Computed values

SnVRh2 (space group I4/mmm) by HSE06 (remark: in its own antiferromagnetic order) → net magnetic moment μ 0.00 Bohr magnetons per atom
B2 AlIr (space group Pm-3m) by r²SCAN → cell volume per atom 13.4 Å³/atom